Simulation summary

Calculations on luzonite-type In0.25Ga0.75As with SG4 yield an E_f of -0.22 eV per atom.
Calculations on monoclinic Se2I (C2/m, monoclinic) with rVV10 yield an E_f of -0.13 eV per atom.
Calculations on rhombohedral InSnTe (R-3m, rhombohedral) with vdW-DF2 yield an E_f of -0.22 eV per atom.
With LDA, we obtain for Zr8AlGa (P4/m) (remark: doubtful: it includes the strain energy of another functional's geometry) an E_f of -0.19 eV per atom.
With rVV10, we obtain for orthorhombic SeO2 (P212121, orthorhombic) an E_f of -0.77 eV per atom. In experiments on SeO2 (P42/mbc), the formation enthalpy is -225 kJ/mol (298 K).
Calculations on NaAuO2 (Cmcm) with HSE06 yield an E_f of -0.69 eV per atom.
Calculations on tetragonal Cd4ZnGa (P4/mmm, tetragonal) with PBEsol yield an E_f of 0.06 eV per atom.
Calculations on orthorhombic WCu (Pmmn, orthorhombic) with r2SCAN yield an E_f of 0.36 eV per atom.